{"compound": "hydroxylated m-HfO2(-111) (2.3 terminal OH/nm², 2.3 bridging OH/nm²)", "system": "reaction O-H* + MoF6 → O-MoF5* + HF (with that O pulled off the surface), 1.31 nm² slab cell, gas phase at 10 Pa", "method": "transition-state theory on optB88-vdW//r²SCAN+rVV10", "remark": "r2SCAN+rVV10 missed its lab check on sticking probabilities; a lower path may exist; includes a rearrangement of the surface; the adsorbed and transition states count from slightly different forms of the surface; the adsorbed molecule has a nearly broken bond; with estimated vibrations", "log10 of the net rate per site in s⁻¹ at 150 °C, ignoring competing reactions": 4.2, "log10 of the net rate per site in s⁻¹ at 250 °C, ignoring competing reactions": 4.2, "log10 of the net rate per site in s⁻¹ at 350 °C, ignoring competing reactions": 4.2, "log10 of the net rate per site in s⁻¹ at 450 °C, ignoring competing reactions": 4.1}
{"compound": "pristine W(110)", "system": "reaction [C4H9S]* + Si(OH)(OtBu)3 → OH* + [C4H9S]Si(OtBu)3 (Si(OH)(OtBu)3 = tris(tert-butoxy)(hydroxy)silane) at a full inhibitor layer of butanethiol (bound by BuSH → C4H9S* + ½ H2; 6.1 per nm²), less one molecule per cell,, 1.48 nm² slab cell, gas phase at 10 Pa", "method": "transition-state theory on optB88-vdW//r²SCAN+rVV10", "remark": "not checked against measurements; a surface atom is drawn up, over an unknown barrier; an inhibitor lifts off the surface, over an unknown barrier; from a constrained structure, not a true saddle; the final products' energy is unknown; the reference layer relaxed to a lower form; with estimated vibrations", "log10 of the net rate per site in s⁻¹ at 150 °C, ignoring competing reactions": -97.5, "log10 of the net rate per site in s⁻¹ at 250 °C, ignoring competing reactions": -79.7, "log10 of the net rate per site in s⁻¹ at 350 °C, ignoring competing reactions": -67.6}
{"compound": "Co native oxide surface model: wurtzite CoO(0001), 5.7 OH/nm², all bridging", "system": "reaction HfCl4 → HfCl3* + Cl* at a full inhibitor layer of 3-hexyne (bound by hexyne + H* → C6H11*; 2.8 per nm²), 1.40 nm² slab cell, gas phase at 10 Pa", "method": "transition-state theory on HSE06-D3(BJ)//r²SCAN+rVV10", "remark": "not checked against measurements; from a constrained structure, not a true saddle; in the adsorbed product the ligand only bridges to the surface; the product can fall back, so it assumes a further step that takes 1 s; the top may be a constrained point on the way into the layer; the top of the way in, as none of the reaction's own was located; with estimated vibrations", "log10 of the net rate per site in s⁻¹ at 150 °C, ignoring competing reactions": -5.9, "log10 of the net rate per site in s⁻¹ at 250 °C, ignoring competing reactions": -7.2, "log10 of the net rate per site in s⁻¹ at 350 °C, ignoring competing reactions": -8.1}
{"compound": "amorphous Si2N2O substrate exposing 1.7 NH2, 3.4 OH and 3.4 NH sites per square nanometer", "system": "reaction N-H* + Ru(dmbd)(CO)3 → N-Ru(CO)3(dmbd·H)* (Ru(dmbd)(CO)3 = tricarbonyl(2,3-dimethylbutadiene)ruthenium), 1.18 nm² slab cell, gas phase at 10 Pa", "method": "transition-state theory on ωB97M-V//r²SCAN+rVV10", "remark": "r2SCAN+rVV10 missed its lab check on sticking probabilities; a lower path may exist; its edge-sharing tetrahedra may be unusually reactive; one patch of a glass that a learned potential made; the product can fall back, so it assumes a further step that takes 1 s; the slab has a lower form; with estimated vibrations", "log10 of the net rate per site in s⁻¹ at 150 °C, ignoring competing reactions": -23.4, "log10 of the net rate per site in s⁻¹ at 250 °C, ignoring competing reactions": -21.7, "log10 of the net rate per site in s⁻¹ at 350 °C, ignoring competing reactions": -20.6, "log10 of the net rate per site in s⁻¹ at 450 °C, ignoring competing reactions": -19.7}
{"compound": "amorphous WO3 slab with a surface OH density of 4.1 per nm², modeling the native oxide on tungsten", "system": "reaction O-H* + HfCl4 → O-HfCl3* + HCl at a full inhibitor layer of butylphosphonic acid (bound by BuPO3H2 + OH* → PC4H10O3* + H2O; 1.4 per nm²), less one molecule per cell,, 1.46 nm² slab cell, gas phase at 10 Pa", "method": "transition-state theory on ωB97M-V//r²SCAN+rVV10", "remark": "not checked against measurements; one patch of a glass that a learned potential made; with estimated vibrations", "log10 of the net rate per site in s⁻¹ at 150 °C, ignoring competing reactions": 4.1, "log10 of the net rate per site in s⁻¹ at 250 °C, ignoring competing reactions": 4.1, "log10 of the net rate per site in s⁻¹ at 350 °C, ignoring competing reactions": 3.8}
{"compound": "pristine Rh(111)", "system": "reaction Hf(NMe2)4 → Hf(NMe2)3* + NMe2* (Hf(NMe2)4 = tetrakis(dimethylamido)hafnium) at a full inhibitor layer of butanethiol (bound by BuSH → C4H9S* + ½ H2; 7.0 per nm²), 0.99 nm² slab cell, gas phase at 10 Pa", "method": "transition-state theory on r²SCAN+rVV10", "remark": "not checked against measurements; a structure isn't fully relaxed; a surface atom is drawn up, over an unknown barrier; from a constrained structure, not a true saddle; r2SCAN+rVV10's magnetism here may be an artefact; the final products' energy is unknown; the top may be a constrained point on the way into the layer; with estimated vibrations", "log10 of the net rate per site in s⁻¹ at 150 °C, ignoring competing reactions": -63.7, "log10 of the net rate per site in s⁻¹ at 250 °C, ignoring competing reactions": -52.8, "log10 of the net rate per site in s⁻¹ at 350 °C, ignoring competing reactions": -45.4}
{"compound": "clean c-TaN(100), distorted", "system": "reaction aniline → C6H6N* + H* (by C-H scission, on the surface's metal atoms), 1.54 nm² slab cell, gas phase at 10 Pa", "method": "transition-state theory on optB88-vdW//r²SCAN+rVV10", "remark": "r2SCAN+rVV10 missed its lab check on sticking probabilities; a structure isn't fully relaxed; assumes that the H is carried off; its electronic state is in doubt; the ideal slab's distortion is peculiar to this cell", "log10 of the net rate per site in s⁻¹ at 150 °C, ignoring competing reactions": -0.6, "log10 of the net rate per site in s⁻¹ at 250 °C, ignoring competing reactions": 2.2, "log10 of the net rate per site in s⁻¹ at 350 °C, ignoring competing reactions": 3.8, "log10 of the net rate per site in s⁻¹ at 450 °C, ignoring competing reactions": 4.2}
{"compound": "β-Si3N4(0001) with 6.0 OH and 6.0 NH per nm², carrying the product of O-H* + Mo(NtBu)2(NMe2)2 → O-Mo(NtBu)2(NMe2)* + HNMe2", "system": "reaction Mo(NtBu)2(NMe2)* + H2 → MoH(NtBu)2* + HNMe2, 1.50 nm² cell, gas at 10 Pa", "method": "transition-state theory on ωB97M-V//r²SCAN+rVV10", "remark": "not checked against measurements; the adsorbed and transition states count from slightly different forms of the surface; the precursor's own reaction is doubtful; the reference surface relaxed to a lower form; the slab has a lower form", "log10 of the net rate per site in s⁻¹ at 150 °C, ignoring competing reactions": -15.6, "log10 of the net rate per site in s⁻¹ at 250 °C, ignoring competing reactions": -12.1, "log10 of the net rate per site in s⁻¹ at 350 °C, ignoring competing reactions": -9.8, "log10 of the net rate per site in s⁻¹ at 450 °C, ignoring competing reactions": -8.1}
{"compound": "amorphous MoO3 with 4.1 OH per nm² (a model of molybdenum's native oxide), carrying the product of O-H* + MoCl5 → O-MoCl4* + HCl (with that O pulled off the surface)", "system": "reaction MoOCl4* + H2 → MoHCl4(OH)*, 1.46 nm² slab cell, gas phase at 10 Pa", "method": "transition-state theory on r²SCAN+rVV10", "remark": "not checked against measurements; from a constrained structure, not a true saddle; one patch of a glass that a learned potential made; the precursor's own reaction is doubtful; the product can fall back, so it assumes a further step that takes 1 s; with estimated vibrations", "log10 of the net rate per site in s⁻¹ at 150 °C, ignoring competing reactions": -21.7, "log10 of the net rate per site in s⁻¹ at 250 °C, ignoring competing reactions": -18.8, "log10 of the net rate per site in s⁻¹ at 350 °C, ignoring competing reactions": -17.4, "log10 of the net rate per site in s⁻¹ at 450 °C, ignoring competing reactions": -16.4}
{"compound": "H-terminated Si(110) (one H per top-layer Si atom)", "system": "reaction Si-H* + Hf(MeCp)2Me(OMe) → Si-Hf(MeCp)2Me* + MeOH (Hf(MeCp)2Me(OMe) = methoxo(methyl)bis(methylcyclopentadienyl)hafnium), 1.25 nm² slab cell, gas phase at 10 Pa", "method": "transition-state theory on HSE06-D3(BJ)//r²SCAN+rVV10", "remark": "r2SCAN+rVV10 missed its lab check on sticking probabilities; a lower path may exist; the saddle may be that of another motion; with estimated vibrations", "log10 of the net rate per site in s⁻¹ at 150 °C, ignoring competing reactions": -19.4, "log10 of the net rate per site in s⁻¹ at 250 °C, ignoring competing reactions": -16.2, "log10 of the net rate per site in s⁻¹ at 350 °C, ignoring competing reactions": -14.0, "log10 of the net rate per site in s⁻¹ at 450 °C, ignoring competing reactions": -12.3}
{"compound": "hydroxylated monoclinic ZrO2(-111), with 4.5 bridging OH per nm², carrying the product of O-H* + Ru(cymene)(chd) → O-Ru(cymene)(chd·H)*", "system": "reaction Ru(cymene)(chd·H)* + H2 → RuH(cymene)* + chd·H2, 1.33 nm² cell, gas at 10 Pa", "method": "transition-state theory on ωB97M-V//r²SCAN+rVV10", "remark": "not checked against measurements; a lower path may exist", "log10 of the net rate per site in s⁻¹ at 150 °C, ignoring competing reactions": -8.9, "log10 of the net rate per site in s⁻¹ at 250 °C, ignoring competing reactions": -6.1, "log10 of the net rate per site in s⁻¹ at 350 °C, ignoring competing reactions": -4.4, "log10 of the net rate per site in s⁻¹ at 450 °C, ignoring competing reactions": -3.3}
{"compound": "amorphous SiO2 surface with an OH density of 4.1 nm⁻²", "system": "reaction Si(OH)(OtBu)3 → C12H27O4Si* + H* (by O-H scission; Si(OH)(OtBu)3 = tris(tert-butoxy)(hydroxy)silane) at a full inhibitor layer of (dimethylamino)trimethylsilane (bound by SiMe3(NMe2) + H* → SiC3H9* + C2H7N; 2.8 per nm²), less one molecule per cell,, 1.45 nm² slab cell, gas phase at 10 Pa", "method": "transition-state theory on rev-vdW-DF2//r²SCAN+rVV10", "remark": "not checked against measurements; one patch of a glass that a learned potential made; the slab has a lower form; with estimated vibrations", "log10 of the net rate per site in s⁻¹ at 150 °C, ignoring competing reactions": -14.9, "log10 of the net rate per site in s⁻¹ at 250 °C, ignoring competing reactions": -12.8, "log10 of the net rate per site in s⁻¹ at 350 °C, ignoring competing reactions": -12.0}
{"compound": "pristine Mo(110)", "system": "reaction MoF6 → MoF5* + F* at a full inhibitor layer of butanethiol (bound by BuSH → C4H9S* + ½ H2; 5.9 per nm²), 1.54 nm² slab cell, gas phase at 10 Pa", "method": "transition-state theory on optB88-vdW//r²SCAN+rVV10", "remark": "not checked against measurements; each molecule is taken to wait as the bound ion; from a constrained structure, not a true saddle; the adsorbed precursor is ionized, so this holds only at about one per cell; the inhibitors move aside, over an unknown barrier; the product can fall back, so it assumes a further step that takes 1 s; the top may be a constrained point on the way into the layer; with estimated vibrations", "log10 of the net rate per site in s⁻¹ at 250 °C, ignoring competing reactions": -6.2, "log10 of the net rate per site in s⁻¹ at 400 °C, ignoring competing reactions": -6.6, "log10 of the net rate per site in s⁻¹ at 550 °C, ignoring competing reactions": -7.6}
{"compound": "bare NiAl(110) surface", "system": "reaction [C6H6N]* + Ru(EtCp)2 → EtCp* + [C6H6N]Ru(EtCp) (Ru(EtCp)2 = bis(ethylcyclopentadienyl)ruthenium) at a full inhibitor layer of aniline (bound by aniline → C6H6N* + ½ H2; 4.3 per nm²), less one molecule per cell,, 0.92 nm² slab cell, gas phase at 10 Pa", "method": "transition-state theory on optB88-vdW//r²SCAN+rVV10", "remark": "not checked against measurements; a higher saddle may lie on the way; a lower path may exist; crowded by its periodic images; from a constrained structure, not a true saddle; with estimated vibrations", "log10 of the net rate per site in s⁻¹ at 150 °C, ignoring competing reactions": -36.6, "log10 of the net rate per site in s⁻¹ at 250 °C, ignoring competing reactions": -29.7, "log10 of the net rate per site in s⁻¹ at 350 °C, ignoring competing reactions": -25.0}
{"compound": "amorphous Al2O3 with 7.2 OH per nm², carrying the product of O-H* + MoCp2H2 → O-MoH2(C5H5)* + CpH", "system": "reaction MoH2(C5H5)* + H2 → MoH3* + CpH, 1.11 nm² cell, gas at 10 Pa", "method": "transition-state theory on optB88-vdW//r²SCAN+rVV10", "remark": "not checked against measurements; a lower path may exist; a spin crossing wasn't calculated; one patch of a glass that a learned potential made; the product can fall back, so it assumes a further step that takes 1 s; the slab has a lower form", "log10 of the net rate per site in s⁻¹ at 150 °C, ignoring competing reactions": -18.3, "log10 of the net rate per site in s⁻¹ at 250 °C, ignoring competing reactions": -16.8, "log10 of the net rate per site in s⁻¹ at 350 °C, ignoring competing reactions": -15.8, "log10 of the net rate per site in s⁻¹ at 450 °C, ignoring competing reactions": -13.9}
{"compound": "bare TiN(100) surface", "system": "reaction C6H4N3* + H2 → benzotriazole + H* at a full inhibitor layer of benzotriazole (bound by benzotriazole → C6H4N3* + ½ H2; 5.0 per nm²), 1.78 nm² slab cell, gas phase at 10 Pa", "method": "transition-state theory on r²SCAN+rVV10", "remark": "this method missed its lab check on layers' densities and losses; the loss may only thin the layer", "log10 of the net rate per site in s⁻¹ at 150 °C, ignoring competing reactions": -14.4, "log10 of the net rate per site in s⁻¹ at 250 °C, ignoring competing reactions": -10.0, "log10 of the net rate per site in s⁻¹ at 350 °C, ignoring competing reactions": -7.0, "log10 of the net rate per site in s⁻¹ at 450 °C, ignoring competing reactions": -4.9}